PBEsol gives HfTi2NbN4 in Pmm2 (at the lattice parameters of HfZr2NbN4) a density of states within about 0.2 eV of the Fermi level of 0.482 states/eV per atom. r²SCAN+D3(BJ) predicts that La2AsS in P4/mmm has a density of states within about 0.2 eV of the Fermi level of 0.374 states/eV per atom and a mean Fermi velocity of 6.793 10⁵ m/s. LDA predicts that V5RhSi2 in P-4m2 (on the lattice of V5RhGa2) has a density of states within about 0.2 eV of the Fermi level of 0.748 states/eV per atom. HSE06 gives HfTi2Ru3 in P4/mmm a density of states within about 0.2 eV of the Fermi level of 0.162 states/eV per atom, a shear modulus (Hill average) of 127.3 GPa, a Young's modulus (Hill average) of 322.7 GPa, an elastic constant C11 of 473.3 GPa, an elastic constant C12 of 104.9 GPa and an elastic constant C13 of 112.4 GPa.